Calculated properties

PBEsol (partly with r2SCAN force constants) + T-matrix and Boltzmann transport run on diamond-cubic Ge in Fd-3m, Bi on Ge's site, charge +1, no free-carrier scattering (remark: the same calculation in r2SCAN missed its lab check on dopants that give free carriers; the host's gap nearly or wholly closes in this functional) finished: threshold defect concentration (10% decrease in lattice thermal conductivity κ_lat, 300 K) = 9.3e+18 cm^-3, threshold defect concentration (50% decrease in lattice thermal conductivity κ_lat, 300 K) = 2.1e+20 cm^-3
PBEsol (partly with r2SCAN force constants) + T-matrix and Boltzmann transport run on InP, hydrogen substituting for phosphorus (H(P)), neutral charge state, relaxed off-site H, interstitial-vacancy-like configuration (remark: the same calculation in r2SCAN missed its lab check) finished: threshold defect concentration (10% decrease in lattice thermal conductivity κ_lat, 300 K) = 1.1e+18 cm^-3, threshold defect concentration (50% decrease in lattice thermal conductivity κ_lat, 300 K) = 2.2e+19 cm^-3
PBEsol (partly with r2SCAN force constants) + T-matrix and Boltzmann transport run on AsGa, oxygen substituting for arsenic (O(As)), charge state 0, 1 unpaired spin, O displaced from the lattice site (remark: the same calculation in r2SCAN missed its lab check; leaves out scattering by the defect's spin or reorientation; rough, as it relaxed to another structure than r2SCAN's; that move may be an artifact of one k-point) finished: threshold defect concentration (10% decrease in lattice thermal conductivity κ_lat, 300 K) = 1.7e+19 cm^-3, threshold defect concentration (50% decrease in lattice thermal conductivity κ_lat, 300 K) = 2.4e+20 cm^-3
HSE06 (partly with r2SCAN force constants) + T-matrix and Boltzmann transport run on GaSb, fluorine substituting for antimony (F(Sb)), neutral charge state, relaxed off-site F, interstitial-vacancy-like configuration (remark: the same calculation in r2SCAN missed its lab check; from a small supercell, whose images affect the defect strongly) finished: threshold defect concentration (10% decrease in lattice thermal conductivity κ_lat, 300 K) = 2.6e+18 cm^-3, threshold defect concentration (50% decrease in lattice thermal conductivity κ_lat, 300 K) = 3.7e+19 cm^-3
PBEsol (partly with r2SCAN force constants) + T-matrix and Boltzmann transport run on monoclinic Ga2O3, V_O, neutral defect on a four-coordinate oxygen site, orientationally averaged (remark: the same calculation in r2SCAN missed its lab check; a lower structure may have been missed; this charge state may not be the stable one) finished: threshold defect concentration (10% decrease in lattice thermal conductivity κ_lat, 300 K) = 4.4e+19 cm^-3, threshold defect concentration (50% decrease in lattice thermal conductivity κ_lat, 300 K) = 8.3e+20 cm^-3
HSE06 (partly with r2SCAN force constants) + T-matrix and Boltzmann transport run on cubic C in Fd-3m, No. 227, substitutional oxygen impurity (O(C)), charge state -1, 1 unpaired electron, free-carrier scattering neglected (remark: the same calculation in r2SCAN missed its lab check on dopants that give free carriers; leaves out scattering by the defect's spin or reorientation; rough, as its spin state depends on the k-points) finished: threshold defect concentration (10% decrease in lattice thermal conductivity κ_lat, 300 K) = 1.8e+18 cm^-3, threshold defect concentration (50% decrease in lattice thermal conductivity κ_lat, 300 K) = 2.6e+19 cm^-3
r2SCAN + T-matrix and Boltzmann transport run on cubic AsB in F-43m, No. 216, molybdenum substituting for boron (Mo(B)), q = -1, without phonon-carrier scattering (remark: this method missed its lab check on dopants that give free carriers) finished: threshold defect concentration (10% decrease in lattice thermal conductivity κ_lat, 300 K) = 4e+17 cm^-3, threshold defect concentration (50% decrease in lattice thermal conductivity κ_lat, 300 K) = 4.4e+18 cm^-3
HSE06 (partly with r2SCAN force constants) + T-matrix and Boltzmann transport run on cubic BN, carbon substituting for boron (C(B)), neutral charge state with 1 unpaired electron (remark: the same calculation in r2SCAN missed its lab check; leaves out scattering by the defect's spin or reorientation) finished: threshold defect concentration (10% decrease in lattice thermal conductivity κ_lat, 300 K) = 2.2e+19 cm^-3, threshold defect concentration (50% decrease in lattice thermal conductivity κ_lat, 300 K) = 3.4e+20 cm^-3
PBEsol (partly with r2SCAN force constants) + T-matrix and Boltzmann transport run on MgO, niobium substituting for magnesium (Nb(Mg)), q = +3, without phonon-carrier scattering (remark: the same calculation in r2SCAN missed its lab check on dopants that give free carriers; the defect's scattering is probably a little low) finished: threshold defect concentration (10% decrease in lattice thermal conductivity κ_lat, 300 K) = 1.8e+19 cm^-3, threshold defect concentration (50% decrease in lattice thermal conductivity κ_lat, 300 K) = 2.6e+20 cm^-3
r2SCAN + T-matrix and Boltzmann transport run on AlN, tin substituting for aluminum (Sn(Al)), defects of charge -1, no scattering by free electrons or holes, mean over crystal directions (remark: this method missed its lab check on dopants that give free carriers; the defect's scattering is probably a little low) finished: threshold defect concentration (10% decrease in lattice thermal conductivity κ_lat, 300 K) = 1.5e+18 cm^-3, threshold defect concentration (50% decrease in lattice thermal conductivity κ_lat, 300 K) = 2.8e+19 cm^-3
HSE06 (partly with r2SCAN force constants) + T-matrix and Boltzmann transport run on beta-CSi, nickel substituting for carbon (Ni(C)), net charge +2, off-centre Ni in the optimised geometry, akin to an interstitial with an adjacent vacancy, scattering by mobile carriers omitted (remark: the same calculation in r2SCAN missed its lab check on dopants that give free carriers; the defect's scattering is probably a little low; may not be converged in the phonon mesh; from a small supercell, whose images affect the defect strongly) finished: threshold defect concentration (10% decrease in lattice thermal conductivity κ_lat, 300 K) = 1.7e+18 cm^-3, threshold defect concentration (50% decrease in lattice thermal conductivity κ_lat, 300 K) = 3.2e+19 cm^-3
r2SCAN + T-matrix and Boltzmann transport run on wurtzite BeO, germanium substituting for beryllium (Ge(Be)), defects of charge +2, no scattering by free electrons or holes, mean over crystal directions (remark: this method missed its lab check on dopants that give free carriers; the defect's scattering is probably a little low) finished: threshold defect concentration (10% decrease in lattice thermal conductivity κ_lat, 300 K) = 5.7e+18 cm^-3, threshold defect concentration (50% decrease in lattice thermal conductivity κ_lat, 300 K) = 6.7e+19 cm^-3